Computed values

r²SCAN run on Cs2TlRuF6 (Fm-3m), (110) surface, 13.0 Å film finished: surface energy per unit area = 0.11 J/m2
PBEsol run on Sn2Cd2AsSb3 (C2), Al substituting for Cd, on 1 of 8 sublattice sites (remark: doubtful: it includes the strain energy of another functional's geometry) finished: energy of substitution = 0.00 eV
PET-OMAD-S (machine-learned potential) run on Ag2CuInS4 (I-4), (100) surface, 8.4 Å film finished: surface energy per unit area = 0.39 J/m2
HSE06 run on Ba2Hf3O8 (C2/m), S substituting for O (site 1 of 3), 1 in 16 finished: computed largest energy gap near the Fermi level = 5.201 eV, computed gap between the highest occupied and lowest unoccupied levels = 5.201 eV
MACE-MPA-0 (machine-learned potential) run on HfTiI6 (P-31m), neutral I vacancy, 24-atom cell, from the pure elements (remark: doubtful: it includes the strain energy of another functional's geometry) finished: ΔEf = 2.46 eV
HSE06 run on Cr3W2 (C2/m) (remark: doubtful: it includes the strain energy of another functional's geometry) finished: formation enthalpy = 0.71 eV atom⁻¹
PBEsol run on AlRh2Mg (P4/mmm), Cd substituting for Mg, on 1 of 8 sublattice sites finished: energy of substitution = 0.73 eV
HSE06 run on SrBa2TeO6 (R-3), Y substituting for Ba, on 1 of 8 sublattice sites (remark: doubtful: it includes the strain energy of another functional's geometry) finished: energy of substitution = 1.23 eV
r²SCAN run on GaInNAs (P3m1), Pb substituting for In, on 1 of 9 sublattice sites finished: average DOS within approximately ±0.4 eV of the Fermi level = 0.150 states/eV per atom
r²SCAN run on zinc tungstate (ZnWO4) (P21/c), (001)-oriented surface, t_film = 10.3 Å finished: surface energy per unit area = 0.73 J/m2
MS0 run on Al2Cu2Se2TeS (P1) finished: me* = 0.20 m_0
r²SCAN run on VTi2Ge2 (P4/mbm), (101)-oriented surface, t_film = 9.3 Å finished: mean nearest-neighbour distance = 2.525 angstrom, film thickness (nucleus to nucleus) = 8.778 angstrom, minimum interatomic distance = 2.476 angstrom
r²SCAN+rVV10 run on ordered Hf0.5Zr0.5Se3 (P-1) finished: volume = 23.8 A^3/atom
HSE06 run on NbHf3CN2 (Imm2), (010)-oriented surface, t_film = 6.8 Å finished: average DOS within approximately ±0.2 eV of the Fermi level = 0.252 states/eV per atom
GAM run on CuHfGe2 (P4/nmm) finished: average DOS within approximately ±0.4 eV of the Fermi level = 0.330 states/eV per atom
r²SCAN+D3(BJ) run on TaHf2S4Se2 (P-1), Cl substituting for Se, on 1 of 8 sublattice sites finished: average DOS within approximately ±0.4 eV of the Fermi level = 0.285 states/eV per atom
N12 run on La2CuGa4Al3 (P-4m2), neutral Al vacancy (5-fold site), 30-atom cell, from the pure elements (remark: doubtful: it includes the strain energy of another functional's geometry) finished: ΔEf = 0.64 eV
r²SCAN run on CdHg4As2I4 (P21) finished: lattice constant a = 8.081 angstrom, lattice constant b = 13.18 angstrom, c = 8.193 angstrom
r²SCAN run on ordered Ag2Al0.5Ga0.5 (P321) finished: mass density = 8.807 g/cm3, mean nearest-neighbour distance = 2.754 angstrom, mean separation ⟨d⟩ between aluminum and its 11 closest neighbors = 2.804 angstrom, mean separation ⟨d⟩ between gallium and its 11 closest neighbors = 2.817 angstrom
PBEsol run on BiCoRbCl6 (P312), (11-20)-oriented surface, t_film = 13.4 Å (remark: doubtful: the cell isn't fully relaxed) finished: electron affinity = 5.21 eV
LDA run on Pb3Ir4Ge (Pmm2) (remark: doubtful: it includes the strain energy of another functional's geometry) finished: formation enthalpy = 0.30 eV atom⁻¹
PBEsol run on MnCr5Ta6 (Immm), (001)-oriented surface, t_film = 6.5 Å finished: average DOS within approximately ±0.2 eV of the Fermi level = 1.249 states/eV per atom, highest spin moment of any atom = 1.145 μB
r²SCAN run on AuYSi (P31m), neutral vacancy on the Y sublattice, vs. pure elements, 27 atoms/cell finished: ΔEf = 3.94 eV
HSE06 run on VAlSrO5 (C2/c), neutral vacancy on the O sublattice (3-fold site), vs. pure elements, 32 atoms/cell finished: ΔEf = 2.91 eV
r²SCAN run on HfPt3La2Ge4 (P-4m2), Al substituting for Pt (4-fold site), 8.33% Al-doped finished: lattice constant a = 4.345 angstrom, c = 10.79 angstrom, average distance from the dopant site to its 4 nearest neighbors = 2.712 angstrom, per-atom volume change ΔV/V0 = 0.550 %
PBEsol run on ZnKSb (P63/mmc), (11-20)-oriented surface, t_film = 4.5 Å finished: VBM depth below vacuum = 3.70 eV
HSE03 run on ScAgZn2 (F-43m), (110) surface, 9.0 Å film (remark: doubtful: it includes the strain energy of another functional's geometry) finished: surface energy per unit area = 1.12 J/m2
HISS run on Ni3RuLa2As4 (C222), Ga substituting for As (site 2 of 3), on 1 of 12 sublattice sites finished: average DOS within approximately ±0.4 eV of the Fermi level = 0.368 states/eV per atom
PBEsol run on AlZnY2 (Fm-3m) finished: volume = 22.4 A^3/atom
r²SCAN run on Li2RbCs3Sb2 (Pm) (remark: doubtful) finished: hole effective mass (harmonic mean over directions) = 4.448 m_0
TM run on chromium gallium carbide MAX phase finished: average DOS within approximately ±0.4 eV of the Fermi level = 0.873 states/eV per atom
PBEsol run on AuCu3-type lanthanum tristannide, neutral vacancy on the Sn sublattice, 32 atoms per supercell finished: avg. 1NN radial relaxation around the defect (+ outward, − inward) = -0.037 angstrom, largest displacement of a host atom = 0.074 angstrom